[PW91] Sb2SSeTe (P-1), P substituting for S, 1 in 6 (remark: doubtful: it includes the strain energy of another functional's geometry): substitution energy E_sub = 1.23 eV